amorphous InGaZnO4 (cooled at 270 K/ps), Zn atom (bonded to 4 O at 1.93 to 2.08 Å), defect-free, quenched sample 4 | DFT-r2SCAN (remark: such values missed their lab check; a learned potential made the glass) | nuclear quadrupole coupling constant C_Q of ⁶⁷Zn -18.6 MHz | quadrupole asymmetry parameter η 0.28